First-principles data

Within PBEsol, the (100) surface of Y2Rh2Zn in C2/c (14.3 Å film) is found to have a vacuum work function of 3.39 eV.
Within r²SCAN, Y substituting for Ti in TiRh3 in Pm-3m (25% Y) is found to have a lattice constant a of 3.873 Å, an average distance from the dopant site to its 12 nearest neighbors of 2.820 Å and a volumetric strain based on volume per atom of 4.149 %.
Within optB86b-vdW, the (110) surface of RuIrO4 in I41md (4.5 Å film) is found to have an average DOS within approximately ±0.2 eV of the Fermi level of 0.883 states/eV per atom.
A (110) slab of GaZnIr₂ in P4/mmm, No. 123 (t_film = 10.6 Å) was studied in TM, where its vacuum work function equals 5.06 eV.
Within SCAN, the (110) surface of Cs2KIrH6 in Fm-3m (12.4 Å film) is found to have an ionization potential of 3.43 eV.
A (001) slab of MoYN₃ in C2/c, No. 15 (t_film = 11.5 Å) was studied in r²SCAN, where its ionization potential equals 5.84 eV.
Within r2SCAN+rVV10, a (001) slab of NiScMg in Cmcm, No. 63 (t_film = 9.4 Å) is found to have an average DOS within approximately ±0.2 eV of the Fermi level of 0.802 states/eV per atom.
Within PBEsol, substitutional vanadium on the Si site in SiGeO₄ in Cmmm, No. 65 (1 of 4 replaced) is found to have a M_tot per cell of 1 μ_B and a largest local spin magnetic moment μ_spin of 0.960 μ_B.
A neutral vacant Rh site in Hg₂Rh in P4/mmm, No. 123 (24-atom supercell) was studied in r²SCAN, where its average DOS within approximately ±0.4 eV of the Fermi level equals 0.384 states/eV per atom.
Substitutional In on the Mg site in Co₄ZrMg in F4̄3m, No. 216 (1 of 4 replaced) was studied in PBEsol (remark: doubtful), where its M_tot per cell equals 11.86 μ_B.
An atomically thin sheet of ScIBr in P2₁/m, No. 11 (number of layers: 3) was studied in HSE06+D3(BJ) (remark: doubtful: the cells may differ in a second way, such as a distortion that only some of them made, so their differences needn't come from the stated change), where its average DOS within approximately ±0.2 eV of the Fermi level equals 0.509 states/eV per atom.
Within LDA, a neutral vacant Ca site in SnCaO₃ in P2₁/c, No. 14 (40-atom supercell) is found to have a M_tot per cell of 2 μ_B and a largest local spin magnetic moment μ_spin of 0.425 μ_B.
Within HSE06, a (100) slab of MoV₂B₄ in Immm, No. 71 (t_film = 6.0 Å) (remark: doubtful: it includes the strain energy of another functional's geometry) is found to have a surface energy per unit area of 3.76 J m-2.
AuLa₂Ge in Fm3̄m, No. 225 was studied in HSE06 (remark: doubtful: it includes the strain energy of another functional's geometry), where its formation energy equals -0.79 eV per atom.
Within HSE06, the (010) surface of Rb3LuF6 in C2/m (13.1 Å film) is found to have an average nearest-neighbor distance of 2.319 Å, a vertical distance between the film's topmost and bottommost nuclei of 12.16 Å and a minimum interatomic distance of 2.083 Å.
A neutral Ta-on-Co antisite (next to 2 Co, 2 Ir, 6 Ru and 2 Ta) in Co₃IrRu₃Ta in P4̄m2, No. 115 (32-atom supercell) was studied in HSE06, where its average DOS within approximately ±0.4 eV of the Fermi level equals 0.621 states/eV per atom.